Calculated properties

orthorhombic Al5AsO9 (#36)
functional: r2SCAN+rVV10
magnetic moment: 0.00 Bohr magnetons per atom

rhombohedral MnNiO6Tl2 (#146)
functional: r2SCAN+U
magnetic moment: 0.50 Bohr magnetons per atom

Hg2TaVS4 (R3m)
functional: GGA-PBEsol
remark: the magnetic order is undecided
magnetic moment: 0.03 Bohr magnetons per atom

hexagonal H9KNaRe (#189)
functional: r2SCAN+rVV10
magnetic moment: 0.00 Bohr magnetons per atom